First-principles data

Within r2SCAN, AuMg2Pd9 in P4/mmm, tetragonal is found to have a CIE 1976 lightness of 83, a CIE a* of 1, a colour coordinate b* of 2 and a C* value in CIELAB color space of 2.